{"formula": "ordered Hg0.5Cd0.5S0.5Se0.5", "sg": "R3m", "xc": "r²SCAN", "V/N [Å^3/atom]": 28}
{"formula": "ordered Hf0.5Ti0.5Ir", "sg": "P4/mmm", "case": "1/1 superlattice", "xc": "vdW-DF3-opt1", "V/N [Å^3/atom]": 16}
{"formula": "Mg4NiPdAl2", "sg": "P-6m2", "case": "3/3 superlattice", "xc": "HSE06", "E_form [eV atom⁻¹]": -0.4}
{"formula": "VWO4", "sg": "Pmn21", "case": "2/2 superlattice", "xc": "HSE06", "remark": "doubtful: it includes the strain energy of another functional's geometry", "E_form [eV atom⁻¹]": -2.1}
{"formula": "FeCl2", "case": "freestanding sheet, parallel-stacked bilayer with Cl directly above non-interfacial Cl", "xc": "rev-vdW-DF2", "electron work function [eV]": 5.7}
{"formula": "ordered Mg2.5Cd2.5Y", "sg": "Pmma", "case": "2/2 superlattice", "xc": "vdW-DF2", "calculated energy gap [eV]": 0.0}
{"formula": "Ti2Pt2CuPdAu2", "sg": "P-4m2", "case": "1/1 superlattice", "xc": "PBEsol", "E_form [eV atom⁻¹]": -0.6}
{"formula": "Cr3Fe3N2", "sg": "P321", "case": "1/1 superlattice", "xc": "r²SCAN", "remark": "doubtful", "E_form [eV atom⁻¹]": 0.0}